{"compound": "Pt2Sn3", "space_group": "P63/mmc", "system": "Rh substituting for Sn (6-fold site), 16.7% Rh", "method": "r2SCAN meta-GGA", "average DOS within approximately ±0.4 eV of the Fermi level [states/eV per atom]": 0.460}